Calculated properties

When adsorbed O atom on Ir(100) is calculated with rev-vdW-DF2, the shortest bond from adsorbate O to surface Ir is 1.92 Å.